DFT results

CsSb4F13 in C2
functional: r2SCAN
net magnetization: 0.00 Bohr magnetons per atom

Ba2HgTeF4 in P3m1
functional: rev-vdW-DF2
net magnetization: 0.00 Bohr magnetons per atom

Ba2Nb3VO12 in P1
functional: r2SCAN
net magnetization: 0.00 Bohr magnetons per atom

BeSi$_2$Tc$_3$Zr$_3$ in #189
functional: r2SCAN
net magnetization: 0.00 Bohr magnetons per atom

Ca$_7$Cl$_2$H$_{12}$ in #174
functional: r2SCAN
net magnetization: 0.00 Bohr magnetons per atom

GeLi in #123
functional: PBEsol
net magnetization: 0.00 Bohr magnetons per atom

Li2ZnSiO4 in Pc
functional: r2SCAN+rVV10
net magnetization: 0.00 Bohr magnetons per atom

BaSe$_4$Ta$_2$ in #44
functional: r2SCAN
net magnetization: 0.00 Bohr magnetons per atom

antiperovskite BrNa$_3$O
functional: r2SCAN+rVV10
net magnetization: 0.00 Bohr magnetons per atom

Bi$_2$SSb$_2$Te$_2$ in #166
functional: r2SCAN+D4
net magnetization: 0.00 Bohr magnetons per atom

CsGaPb2 in P4/mmm
functional: r2SCAN+rVV10
net magnetization: 0.00 Bohr magnetons per atom

LaMoCrB6 in Imm2
functional: r2SCAN
net magnetization: 0.00 Bohr magnetons per atom

Cl$_3$Nb in #189
functional: rev-vdW-DF2
net magnetization: 0.00 Bohr magnetons per atom

orthorhombic HNaO
functional: rev-vdW-DF2
net magnetization: 0.00 Bohr magnetons per atom

KO$_6$SbW in #74
functional: r2SCAN
net magnetization: 0.00 Bohr magnetons per atom

Al$_4$P$_2$S$_3$ in #36
functional: HSE06
net magnetization: 0.00 Bohr magnetons per atom

CoNbP$_2$ in #194
functional: r2SCAN
net magnetization: 0.00 Bohr magnetons per atom

NbO$_5$V in #11
functional: r2SCAN+D4
net magnetization: 0.00 Bohr magnetons per atom

stannite Cu$_2$GeHgS$_4$ in #121
functional: HSE06
net magnetization: 0.00 Bohr magnetons per atom

Sc4B3C in R-3m
functional: r2SCAN
net magnetization: 0.00 Bohr magnetons per atom

F$_3$MoO$_3$Rb$_3$ in #146
functional: r2SCAN
net magnetization: 0.00 Bohr magnetons per atom

HfTiF8 in Amm2
functional: rev-vdW-DF2
net magnetization: 0.00 Bohr magnetons per atom

Hf$_2$S$_3$Zr$_3$ in #187
functional: r2SCAN
net magnetization: 0.00 Bohr magnetons per atom

GeSnTe$_2$ in #123
functional: vdW-DF3-opt2
net magnetization: 0.00 Bohr magnetons per atom